DFT results

Task: estimate the r2SCAN + SOC result for LuFeC2 (space group Amm2, orthorhombic).
Answer: MAE/V 0.68 MJ/m³ and anisotropy field B_a 3.9 T

Task: estimate the r2SCAN + SOC result for ScCrTaO6 (space group P42nm, tetragonal).
Answer: MAE/V 0.028 MJ/m³ and magnetic anisotropy energy (MAE) 0.017 meV per magnetic atom

Task: estimate the r2SCAN + SOC result for Fe6Ni5Pd (space group Cmmm, orthorhombic).
Answer: MAE/V 0.23 MJ/m³, magnetic anisotropy energy (MAE) 0.018 meV per magnetic atom, anisotropy field B_a 0.33 T, magnetic hardness parameter 0.30 and BH_max limit 382 kJ/m³

Task: estimate the r2SCAN + SOC result for LiMnVF6 (space group P42nm, tetragonal).
Answer: MAE/V 0.11 MJ/m³ and magnetic anisotropy energy (MAE) 0.036 meV per magnetic atom

Task: estimate the r2SCAN + SOC result for Cr5Si3 (space group I4/mcm).
Answer: MAE/V 0.074 MJ/m³ and magnetic anisotropy energy (MAE) 0.011 meV per magnetic atom

Task: estimate the r2SCAN + SOC result for CoRuRh4 (space group Pmmm).
Answer: MAE/V 0.34 MJ/m³ and magnetic anisotropy energy (MAE) 0.17 meV per magnetic atom

Q: What does r2SCAN + SOC give for Ba3GdInS6 (space group R-3c, rhombohedral)?
A: The MAE/V is -0.16 MJ/m³ and the magnetic anisotropy energy (MAE) is -0.30 meV per magnetic atom.

Q: What does r2SCAN + SOC give for Fe14GaSi (space group P4/mmm, tetragonal)?
A: The MAE/V is -1.08 MJ/m³ and the magnetic anisotropy energy (MAE) is -0.092 meV per magnetic atom.

Task: estimate the r2SCAN + SOC result for La4CoAu3 (space group P4/mmm, tetragonal).
Answer: MAE/V 0.38 MJ/m³ and magnetic anisotropy energy (MAE) 0.50 meV per magnetic atom

Task: estimate the r2SCAN + SOC result for In2VF4 (space group I4/mmm, tetragonal).
Answer: MAE/V 0.018 MJ/m³ and magnetic anisotropy energy (MAE) 0.014 meV per magnetic atom

Task: estimate the r2SCAN + SOC result for Fe2MnGa (space group Immm, orthorhombic).
Answer: MAE/V 0.24 MJ/m³, magnetic anisotropy energy (MAE) 0.026 meV per magnetic atom, anisotropy field B_a 0.32 T, magnetic hardness parameter 0.29 and BH_max limit 407 kJ/m³

Task: estimate the r2SCAN + SOC result for Ti3Fe2Ag (space group P4/mmm, tetragonal).
Answer: MAE/V -0.20 MJ/m³ and magnetic anisotropy energy (MAE) -0.055 meV per magnetic atom

Task: estimate the r2SCAN + SOC result for LaFe2GeC (space group Cmcm, orthorhombic).
Answer: MAE/V 0.72 MJ/m³ and magnetic anisotropy energy (MAE) 0.18 meV per magnetic atom

Task: estimate the r2SCAN + SOC result for ZrCrSi (space group Pnma, orthorhombic).
Answer: MAE/V 0.024 MJ/m³ and magnetic anisotropy energy (MAE) 0.0074 meV per magnetic atom

Q: What does r2SCAN + SOC give for La2MnO2Se2 (space group P-4m2, tetragonal)?
A: The MAE/V is -0.048 MJ/m³ and the magnetic anisotropy energy (MAE) is -0.045 meV per magnetic atom.

Task: estimate the r2SCAN + SOC result for AgFeF4 (space group Pmna, orthorhombic).
Answer: MAE/V 0.16 MJ/m³ and magnetic anisotropy energy (MAE) 0.082 meV per magnetic atom

Task: estimate the r2SCAN + SOC result for FeCo7 (space group Cmmm, orthorhombic).
Answer: MAE/V 0.15 MJ/m³, magnetic anisotropy energy (MAE) 0.010 meV per magnetic atom, anisotropy field B_a 0.18 T, magnetic hardness parameter 0.21 and BH_max limit 273 kJ/m³

Task: estimate the r2SCAN + SOC result for FeRhGe (space group P4/nmm, tetragonal).
Answer: MAE/V -0.20 MJ/m³ and magnetic anisotropy energy (MAE) -0.052 meV per magnetic atom

Q: What does r2SCAN + SOC give for Fe2Pd8Pt (space group C2/m, monoclinic)?
A: The MAE/V is 0.33 MJ/m³, the magnetic anisotropy energy (MAE) is 0.17 meV per magnetic atom, the anisotropy field B_a is 1.2 T, the magnetic hardness parameter is 0.91 and the BH_max limit is 99 kJ/m³.

Q: What does r2SCAN + SOC give for RbBa2V2F11 (space group I4/mmm, tetragonal)?
A: The MAE/V is -0.25 MJ/m³ and the magnetic anisotropy energy (MAE) is -0.21 meV per magnetic atom.

Q: What does r2SCAN + SOC give for NiPtCu2 (space group C2/m)?
A: The MAE/V is 0.45 MJ/m³ and the magnetic anisotropy energy (MAE) is 0.14 meV per magnetic atom.

Task: estimate the r2SCAN + SOC result for WCr3B4 (space group Imm2, orthorhombic).
Answer: MAE/V 0.58 MJ/m³ and magnetic anisotropy energy (MAE) 0.13 meV per magnetic atom

Task: estimate the r2SCAN + SOC result for Ca2CrTiO6 (space group P21/c, monoclinic).
Answer: MAE/V 0.13 MJ/m³, magnetic anisotropy energy (MAE) 0.087 meV per magnetic atom, anisotropy field B_a 1.5 T, magnetic hardness parameter 1.87 and BH_max limit 9 kJ/m³

Q: What does r2SCAN + SOC give for TiCoPt2 (space group P4/mmm, tetragonal)?
A: The MAE/V is -0.33 MJ/m³ and the magnetic anisotropy energy (MAE) is -0.12 meV per magnetic atom.